Calculated properties

Crystal; Symmetry; Case; Functional; Result
ordered BaMg0.5Zn1.5Au2; P-4m2; neutral Au-site vacancy (V_Au) (site 3 of 3), 30 atoms/cell; HSEsol; D(E) averaged from about 0.4 eV below to about 0.4 eV above EF 0.428 states/eV per atom
Hf2ZrC3; P-3m1; Nb substituting for Zr, 12.5% Nb; TM; D(E) averaged from about 0.4 eV below to about 0.4 eV above EF 0.161 states/eV per atom
AuCu6Ga; Amm2; -; GGA-PBEsol; D(E) averaged from about 0.4 eV below to about 0.4 eV above EF 0.286 states/eV per atom
TiCo3Al2; Cmmm; -; GGA-PBEsol; "D(E) averaged from about 0.4 eV below to about 0.4 eV above EF 0.587 states/eV per atom; spin polarisation of the electronic states near the Fermi level 19.15 %; largest on-site spin moment 0.347 Bohr magnetons"